When La4SbAs3 (#47) is calculated with r2SCAN+rVV10, the field gradient Vzz (Sb) is -2.17 ×10²¹ V/m², the field gradient's asymmetry (Sb) is 0.45, the quadrupole coupling size (Sb) is 28.6 MHz and the highest NQR line (Sb) is 8.25 MHz.
We ran DFT (r2SCAN) on Mn3Zn (#123) and found that its field gradient Vzz (Zn) is -0.76 ×10²¹ V/m², its field gradient's asymmetry (Zn) is 0.00, its quadrupole coupling size (Zn) is 2.24 MHz and its highest NQR line (Zn) is 0.672 MHz.
When NbSn (P213) is calculated with DFT (r2SCAN), the field gradient Vzz (Nb) is 0.73 ×10²¹ V/m², the field gradient's asymmetry (Nb) is 0.00, the quadrupole coupling size (Nb) is 5.64 MHz, the highest NQR line (Nb) is 0.941 MHz, the field gradient Vzz (Sn) is -12.1 ×10²¹ V/m² and the field gradient's asymmetry (Sn) is 0.00.
When KTl2Zn2F7 (#139) is calculated with DFT (r2SCAN), the field gradient Vzz (K) is 0.054 ×10²¹ V/m², the field gradient's asymmetry (K) is 0.00, the quadrupole coupling size (K) is 0.079 MHz, the highest NQR line (K) is 0.040 MHz, the field gradient Vzz (Tl) is 1.53 ×10²¹ V/m² and the field gradient's asymmetry (Tl) is 0.00.